Calculated properties

The (01-1) surface plane of AlVO4 (aluminum vanadate) (P-1) (top layer O, then 2 O) was studied in r2SCAN meta-GGA, where its displacement of surface oxygen atoms away from the middle of the slab equals -0.01 Å.

SnAl2S4 (010) (Cccm) (top layer a half layer of Sn, then S) was studied in r2SCAN meta-GGA, where its displacement of surface tin atoms away from the middle of the slab equals -0.57 Å.

Ni2La3P2N3 (101) (I4/mmm) (top layer a half layer of N, then La and Ni) was studied in r2SCAN meta-GGA, where its displacement of surface nitrogen atoms away from the middle of the slab equals -0.56 Å.

Within r2SCAN meta-GGA, Au4Mn (110) (I4/m) (top layer Au, then Au and Mn) is found to have a displacement of surface gold atoms away from the middle of the slab of -0.16 Å.

TiGeSi (001) (Cmcm) (top layer a half layer of TiGeSi, then TiGeSi) was studied in r2SCAN meta-GGA, where its displacement of surface titanium atoms away from the middle of the slab equals -0.17 Å, its displacement of surface silicon atoms away from the middle of the slab equals -0.13 Å and its displacement of surface germanium atoms away from the middle of the slab equals 0.16 Å.

NiAs-type chromium(II) selenide (10-10) (top layer Se, then 2 Cr) was studied in r2SCAN meta-GGA, where its displacement of surface selenium atoms away from the middle of the slab equals -0.01 Å.

corundum-type indium oxide (0001) (R-3c) (top layer In, then 3 O) was studied in r2SCAN meta-GGA, where its displacement of surface indium atoms away from the middle of the slab equals -0.70 Å.

Within r2SCAN meta-GGA, the (011) surface plane of Li2CuO2 (lithium cuprate) (Immm) (top layer Li, then O) is found to have a displacement of surface lithium atoms away from the middle of the slab of -0.12 Å.

BeAg2GeS4 (110) (I-4) (top layer a half layer of AgBe, then S) was studied in r2SCAN meta-GGA, where its displacement of surface silver atoms away from the middle of the slab equals -0.61 Å and its displacement of surface beryllium atoms away from the middle of the slab equals -0.93 Å.

Within r²SCAN+rVV10, ThSiTe (116) (I4/mmm) (top layer Te, then Th) is found to have a displacement of surface tellurium atoms away from the middle of the slab of 0.05 Å.

The (110) surface of Zn3Sn2O7 (Cmc21) (ending in O over Zn) was studied in r2SCAN meta-GGA, where its displacement of surface oxygen atoms away from the middle of the slab equals 0.09 Å.

monoclinic strontium metaniobate (001) (top layer 2 O, then Sr) was studied in r2SCAN meta-GGA, where its displacement of surface oxygen atoms away from the middle of the slab equals 0.06 Å.

The (101) surface of PrCo2B2C (I4/mmm) (ending in half a plane of Pr over Co) was studied in r2SCAN meta-GGA, where its displacement of surface praseodymium atoms away from the middle of the slab equals -0.13 Å.

The (100) surface of UAu2Al (Pnma) (ending in 2 Au over Al) was studied in r2SCAN meta-GGA, where its displacement of surface gold atoms away from the middle of the slab equals -0.18 Å.

Mg2BaSb2 (10-10) (P-3m1) (top layer a half layer of Ba, then MgSb) was studied in r²SCAN+rVV10, where its displacement of surface barium atoms away from the middle of the slab equals -0.15 Å.

Within r2SCAN meta-GGA, Sn2ZnGd (112) (P4/nmm) (top layer Sn, then Gd2Zn2Sn2) is found to have a displacement of surface tin atoms away from the middle of the slab of 0.08 Å.